aqueous cleavage of the B-N bond of B(OH)2-NHB(NH2)2 (a cluster model of boron nitride) by HF, explicit solvation by 3 further H2O, 1 mol dm⁻³ etchant, by an associative mechanism / LC-ωPBE-D3(BJ)/SMD//B3LYP-D4 (remark: this method missed its lab check; the change with temperature is unreliable) / log10(k_Eyring/s⁻¹) per bond at 80 °C with 1 mol/L etchant 2.4